First-principles data

With GGA-PBEsol, we obtain for PbCs$_{2}$F$_{6}$ [P$\bar{3}$m1] a volume per atom of 19.8 Å3/atom.